Computed values

According to HSE06, NaBeAlP2 [P3m1] has a formation energy of -0.61 eV per atom.
At the r²SCAN+U level, MnI2 [Pnnm] shows a formation energy of -0.84 eV per atom. Measurements on MnI2 (P-3m1) find a formation enthalpy of -59.3 kcal/mol (298 K).
At the r²SCAN+U level, PdMn2Ba6Te3O18 [P-3m1] shows a formation energy of -2.25 eV per atom.
At the r²SCAN+rVV10 level, SrInC6Se2 [P3] shows a formation energy of -0.55 eV per atom.
According to r²SCAN+D4, Ta2O3Cl4 [C2/m] has a formation energy of -2.33 eV per atom.
According to r2SCAN, ULuF6 [P2_1/m] has a formation energy of -4.18 eV per atom.
According to PBE, TiCu4Se4 [R3m] has a formation energy of -0.50 eV per atom.
According to PBE, BiK2IO6 [R-3] has a formation energy of -1.02 eV per atom.
According to r2SCAN, BaAuF5 [Cmme] has a formation energy of -2.46 eV per atom.
At the r²SCAN+U level, MnMgPr2O6 [R-3] shows a formation energy of -3.13 eV per atom.
According to r2SCAN, Ni2Rb4O7 [P-3m1] has a formation energy of -0.99 eV per atom.
At the r2SCAN level, Co8RuS8 [Fm-3m] shows a formation energy of -0.47 eV per atom.
According to r2SCAN, LaPt2Si2 [P4/nmm] has a formation energy of -1.14 eV per atom.
According to r²SCAN+rVV10, BPS3 [P2_13] has a formation energy of -0.31 eV per atom.
At the r2SCAN level, VMgO3 [R3c] shows a formation energy of -2.76 eV per atom.
According to PBE, NdSrON [P2_1/c] has a formation energy of -1.95 eV per atom.